[r²SCAN] H interstitial in amorphous In-Ga-O (In:Ga = 2:1), average over O sites having 3 In–O bonds (remark: a learned potential made the glass; not checked against measurements): energy relative to the average O site, charge +1 = -0.32 eV
[HSE06 ΔSCF on r2SCAN+rVV10 geometries] OH-terminated α-cristobalite SiO₂(101) bearing 4.9 single Si–OH groups per square nanometer, O atom (in C2H6GaO3; bonded to O and C) of the adsorbed product of the step O-GaMe2* + O3 → O-GaMe(CH2-OOOH)* (earlier: GaMe3 binds at O-H and loses Me as CH4), at a coverage of 0.61/nm² (remark: not checked against measurements; the product may have lower forms): O 1s CLS vs. O-bonded O in gas-phase O₃ = -2.48 eV
[r²SCAN] MgCu2-type SrAl2 in Fd-3m, r2SCAN structure: average Fermi velocity = 7.75 ×10⁵ m/s
[PBE0-D3(BJ)] gas-phase reaction TeH(NiPr2) → Te + HNiPr2 (remark: not checked against measurements; spin-orbit coupling is treated only roughly): reaction enthalpy at 298 K = 51.2 kJ mol⁻¹, reaction entropy at a temperature of 298 K and a pressure of 1 bar = 133 J/(mol K)
[r²SCAN] InGaZnO₄ in the amorphous phase, In atom (bonded to 5 O; 2.90 Å from the defect) at an O vacancy holding two H (charge +2; as one H on metal and a hydroxyl; the missing O was bonded to 1 In, 1 Ga and 1 Zn; nearest metals Zn at 1.9 Å, Ga at 2.0 Å, In at 2.5 Å, Ga at 2.7 Å and Ga at 3.1 Å) (remark: such values missed their lab check, which had only other elements; a learned potential made the glass; the sign means little, as η is near 1): quadrupole coupling constant C_Q of ¹¹⁵In = -190 MHz, EFG asymmetry parameter η = 0.96
[PBEsol] wurtzite Al0.75Sc0.25N with Y on 16.7% of the cation sites, (0001) film at -2% biaxial strain, one quasi-random Al28Sc12Y8N48 cell, uniform polarization reversal through the layered hexagonal structure: half of the polarisation reversal 2P_s along the c-axis = 111.4 μC cm⁻²
[rev-vdW-DF2//r2SCAN+rVV10] β-Si₃N₄(0001) terminated with 6.0 NH₂ and 6.0 NH groups per nm², reaction N-H* + AlCl3 → N-AlCl2* + HCl (first ligand exchange), surface supercell of 1.50 nm² (remark: r2SCAN+rVV10 missed its lab check on barriers; the saddle may be that of another motion): activation energy from the adsorbed state = 1.34 eV, transition-state energy relative to the separated reactants = -0.84 eV, backward barrier from an intermediate = 0.26 eV, overall energy barrier including desorption (largest rise from any state to a later one) = 1.66 eV
[r2SCAN+rVV10 with PBEsol's Born charges and ε∞] perovskite modification of LaAlO₃, (110) film at -2% biaxial strain, space group Imma, pseudocubic axes a ≤ b, single domain at 0 K and fixed strain (remark: not checked against measurements): smallest eigenvalue of the static dielectric tensor = 21.6, middle principal value of the diagonalised static permittivity tensor = 22.8, largest eigenvalue of the static dielectric tensor = 24.5